DFT results

PBEsol+U+D3(BJ) run on orthorhombic KAu₂AsO₄ (I222) (remark: doubtful: the gap is so narrow that the bands may be inverted) finished: harmonic mean of the directional hole effective masses = 0.752 mₑ
SevenNet-l3i5 (machine-learned potential) run on rhombohedral ordered In₀.₂₅Sc₀.₇₅N (R3m), (0001) in-plane biaxial strain of +2.4% finished: strain energy per atom = 12.55 meV per atom, average of the two in-plane principal stresses (tension taken as positive) = 5.406 GPa